Calculated properties

With LDA on r2SCAN+rVV10 geometries, we obtain for an M-phase (P21/c) HfO2 (001) film with 6 layers of metal ions and vacuum on both sides (2×1 cell, bare, doped with 2 Gd for Hf and 1 O vacancy per 53 Å² cell, dopants in the second cation layer) (remark: not checked against measurements; includes a move of the O vacancy to the surface) a dopant solution energy (bixbyite Gd2O3 consumed, monoclinic HfO2 formed) of 0.217 eV per Gd and a change in the vacuum level difference across the slab relative to the undoped slab (surface closer to the dopants minus surface farther away) of -1.03 eV.